[r²SCAN] InSb [F-43m], cleavage on the (111) plane, cut between atomic planes 2.84 Å apart, with In outermost on one side and Sb on the other (remark: may depend on the slab's thickness): maximum local magnetic moment at large rigid separation = 0.22 μB
[r²SCAN] AlTi [P4/mmm, #123], free-standing [110] nanowire (d = 0.93 nm), indices of the four-atom cell, 12 atoms per repeat, Al6Ti6 (remark: a lower magnetic state may have been missed; magnetic here, unlike the bulk, perhaps spuriously): maximum magnetic moment per atomic site = 1.27 μB, minimum atomic magnetic moment m_min (negative when opposite to the largest moment) = -1.27 μB, sum of local magnetic moments per 12-atom cell = 0.00 μB
[PBEsol on rescaled r²SCAN geometries] TaC [Fm-3m, #225], free-standing [110] nanowire (d = 0.42 nm), 4 atoms per unit cell, composition Ta2C2: maximum magnetic moment per atomic site = 0.45 μB, minimum atomic magnetic moment m_min (negative when opposite to the largest moment) = -0.04 μB, sum of local magnetic moments per 4-atom cell = 0.82 μB
[r²SCAN] Al3V [I4/mmm, #139], cleavage along the (101) plane, D0₂₂ structure, separated between atomic planes 0.85 Å apart, Al outermost on both halves (remark: r2SCAN probably overstates the clean faces' magnetism): largest local moment μ_max for a cleavage gap opened by 0.6 Å without relaxation = 0.36 μB, largest local moment μ_max for a cleavage gap opened by 0.8 Å without relaxation = 0.72 μB, largest local moment μ_max for a cleavage gap opened by 1.05 Å without relaxation = 1.05 μB, largest local moment μ_max for a cleavage gap opened by 1.4 Å without relaxation = 1.66 μB, largest local moment μ_max for a cleavage gap opened by 1.9 Å without relaxation = 1.78 μB, largest local moment μ_max for a cleavage gap opened by 2.6 Å without relaxation = 1.85 μB
[r²SCAN] IrSi [Pnma], cleavage on the (001) plane, MnP-type structure, axes b < a < c, cut between atomic planes 0.79 Å apart, with Si outermost on both sides (remark: r2SCAN probably overstates the clean faces' magnetism): largest local moment μ_max for a cleavage gap opened by 3.6 Å without relaxation = 0.13 μB, maximum local magnetic moment at large rigid separation = 0.13 μB
[PBEsol on rescaled r²SCAN geometries] Re [P6_3/mmc, #194], substrate-free layer, 0.22 nm thick, parallel to the (0001) plane, thickness of 1 atomic plane (remark: the relaxation wasn't fully converged): maximum magnetic moment per atomic site = 0.65 μB, sum of local magnetic moments per 1-atom cell = 0.65 μB
[RPBE on rescaled r²SCAN geometries] VSi2 [P6_222, #180], substrate-free layer, 1.9 nm thick, parallel to the (0001) plane, 9-atomic-layer-thick film: maximum magnetic moment per atomic site = 1.19 μB, minimum atomic magnetic moment m_min (negative when opposite to the largest moment) = -0.01 μB, sum of local magnetic moments per 27-atom cell = 3.03 μB
[r²SCAN] Si [Fd-3m], cleavage on the (310) plane, a cut that shares one atomic plane's atoms between the two sides (remark: this cut was chosen for its relaxed work, and a flat one may break fewer bonds): largest local moment μ_max for a cleavage gap opened by 1.9 Å without relaxation = 0.18 μB, largest local moment μ_max for a cleavage gap opened by 2.6 Å without relaxation = 0.19 μB, largest local moment μ_max for a cleavage gap opened by 3.6 Å without relaxation = 0.19 μB, maximum local magnetic moment at large rigid separation = 0.21 μB
[r²SCAN] TiN [Fm-3m, #225], cleavage fracture along a (100) sheet of B_i defects, B sheet, 2.79 per nm² or 1 per 4 primitive cells of the plane, charge-balanced cell, separation between atomic planes 2.12 Å apart, outermost atoms Ti and N on either side: maximum local magnetic moment at large rigid separation = 0.15 μB
[r²SCAN] TaAs [I41md], free-standing 2.34 nm thick (001) film, 16 atomic layers, unlike faces with the top one Ta-terminated (remark: a lower magnetic state may have been missed; the relaxation wasn't fully converged; magnetic here, unlike the bulk, perhaps spuriously): maximum magnetic moment per atomic site = 0.81 μB, minimum atomic magnetic moment m_min (negative when opposite to the largest moment) = -0.03 μB, sum of local magnetic moments per 16-atom cell = 0.84 μB
[PBEsol] Co [P6_3/mmc, #194], cleavage along the (11-20) plane, cleaved between atomic layers spaced 1.23 Å apart: largest local moment μ_max for a cleavage gap opened by 1.05 Å without relaxation = 1.87 μB, largest local moment μ_max for a cleavage gap opened by 1.4 Å without relaxation = 1.90 μB, largest local moment μ_max for a cleavage gap opened by 1.9 Å without relaxation = 1.93 μB, largest local moment μ_max for a cleavage gap opened by 2.6 Å without relaxation = 1.94 μB, largest local moment μ_max for a cleavage gap opened by 3.6 Å without relaxation = 1.93 μB, maximum local magnetic moment at large rigid separation = 1.92 μB
[PBEsol on rescaled r²SCAN geometries] TiSi2 [Cmcm, #63], free-standing [100] nanowire (d = 1.47 nm), 42 atoms per unit cell, composition Ti14Si28 (remark: functionals differ widely on its moments; its moments gain little, and may vanish with more k-points): maximum magnetic moment per atomic site = 0.00 μB
[PBEsol on rescaled r²SCAN geometries] TiAl3 [I4/mmm, #139], free-standing [100] nanowire (d = 1.58 nm), D022, Al36Ti12 per repeat unit, i.e. 48 atoms (remark: functionals differ widely on its moments): maximum magnetic moment per atomic site = 0.33 μB, minimum atomic magnetic moment m_min (negative when opposite to the largest moment) = -0.04 μB, sum of local magnetic moments per 48-atom cell = 1.41 μB
[r²SCAN] CoSi [P2_13, #198], substrate-free layer, 1.75 nm thick, parallel to the (100) plane, thickness 32 atomic layers, each face terminated by Co and Si and cut 0.87 Å above the subsurface Co/Si layer, ordered H adatoms on the top face only, areal density 5.2 nm⁻² (remark: magnetic here, unlike the bulk, perhaps spuriously; functionals differ widely on its moments): maximum magnetic moment per atomic site = 1.16 μB, minimum atomic magnetic moment m_min (negative when opposite to the largest moment) = -0.18 μB, sum of local magnetic moments per 33-atom cell = 3.27 μB
[r²SCAN] Ti [P6_3/mmc, #194], substrate-free layer, 1.78 nm thick, parallel to the (10-10) plane, 14-atomic-layer slab, Ti-terminated on both sides with an unrelaxed first interlayer spacing of 0.85 Å (remark: magnetic here, unlike the bulk, perhaps spuriously; functionals differ widely on its moments; the density wasn't fully converged; its bands differ slightly from the self-consistent ones): maximum magnetic moment per atomic site = 1.04 μB, minimum atomic magnetic moment m_min (negative when opposite to the largest moment) = -0.19 μB, sum of local magnetic moments per 14-atom cell = 2.30 μB